Calculated properties

Formula  Space group  System  Method  Remark  Conduction-band effective mass [m₀]
HfZrPb2O6  R3m  -  DFT (PBE)  -  0.37
ScInCu2O4  P-3m1  biaxially strained by +1.5% in the (11-20) plane  GLLB-SC  -  0.50
AlGa5P6  P3m1  -1% [1-100] uniaxial strain  GLLB-SC  -  0.33
In2Sc2YN5  Imm2  biaxially strained by +2% in the (001) plane  DFT-LDA  -  0.27
AsAl2BN4  Pm  biaxially strained by -0.75% in the (001) plane  DFT (PBE)  -  0.98
ZrSiC2  P6_3mc  -3% (0001) biaxial strain, out-of-plane dimension fixed  GLLB-SC  -  0.48
magnesium monoxide  P4_2/mnm  +1% [001] uniaxial strain  LAK  -  0.38
InSc2N3  P-3m1  P = 1.5 GPa  revPBE  -  0.51
AlGa2InSb4  Cm  -  mBJ  -  0.06
TiMg2SiO6  R3  -  RPBE  -  2.09
PbCdO2  P4mm  P = 1 GPa  vdW-DF-C09  -  0.56
CuBaTeF  P4/nmm  -  DFT (PBEsol)  -  0.33
Ti2HfBa3O9  Amm2  +2.4% [001] uniaxial strain  DFT (PBEsol)  -  0.81
Zn2InSc3O8  R-3m  -  DFT (PBE)  -  0.35
xenotime-type scandium(III) phosphate  -  +1% (001) biaxial strain, out-of-plane dimension fixed  rSCAN  doubtful  4.69
Hf2ZrTiO8  C222  +3.6% biaxial strain in the (001) plane, other dimensions held  DFT (PBE)  doubtful  1.10
MoSSe  P-6m2  uniaxial strain ∥ [11-20]: +3%, transverse dimensions constant  DFT-LDA  -  0.60
Cd5MgS3Se3  P3m1  -  revPBE  -  0.12
Hf3TiSe8  -  sheet, +1% uniaxial strain in its plane, at right angles to a shortest lattice vector, other dimensions held  rev-vdW-DF2  doubtful: the gap is so narrow that the bands may be inverted  0.42
InAlSb2  R3m  +1.5% biaxial strain in the (0001) plane, other dimensions held  DFT (PBE)  -  0.03
AlInP2  P3m1  -  GLLB-SC  -  0.40
TiCaBaO4  I4mm  -  DFT (r2SCAN)  doubtful  0.67
TaVO5  P21/m  -1.5% biaxial strain in the (010) plane  DFT (PBEsol)  doubtful  4.52
W3MoSe8  Pmm2  +3.6% uniaxial strain along [010]  GFN1-xTB (tight binding)  -  0.75
scheelite strontium tungsten oxide  I4_1/a  P = 2.5 GPa  DFT (PBEsol)  doubtful  3.03
CuLi2AgS2  P-6m2  -  DFT (PBEsol)  doubtful: the gap is so narrow that the bands may be inverted  0.10
Sr3SiSe  P3m1  P = 1 GPa  PBE+D3(BJ)  -  0.33
As2O3  Fdd2  -  GLLB-SC  doubtful  1.35
scandium orthotantalate  P2_1  -  DFT (PBE)  -  2.32
wolframite nickel tungsten oxide  -  biaxially strained by -1.5% in the (001) plane  PW91  -  0.86
BST 50/50  P4/mmm  +3.6% (110) biaxial strain, out-of-plane dimension fixed  DFT (PBEsol)  -  0.59
GaYSc3N5  R3m  -  DFT (PBE)  -  0.30